| Formula | System | Theory | Remark | Smallest bonded Hf–O distance [Å] | Longest Hf–O bond length [Å] | Smallest r(Hf–F) to the adsorbed species [Å] | d_max(Hf–F_ads) [Å] |
|---|---|---|---|---|---|---|---|
| bare (001) surface of monoclinic HfO2 | surface Hf atom (bonded to 4 O, and to 2 F of the adsorbate; 0.8 Å below the adsorbate-free surface's top heavy atom) beside intact adsorbed SiF4, adsorption density 0.95 nm⁻² | r2SCAN+rVV10 | the surface is metastable, as it has a lower form; at best metastable, as a reacted form is lower; a bond of the surface opens | 1.89 | 2.16 | 2.20 | 2.29 |